First-principles data

When a C atom (bonded to 1 H at 1.09 Å and 3 Si at 1.86 to 1.87 Å; bonded to the added H; 0.7 Å into the 4H-SiC from the interface) at a Si vacancy with added 2 H (charge 0; 2.1 Å into the 4H-SiC from the interface) in a stack of SiO$_2$ layer on the 4H-SiC(11-20) surface is calculated with HSE06 (remark: one small model of the interface), the ground-state IAO charge of C is -1.07 e.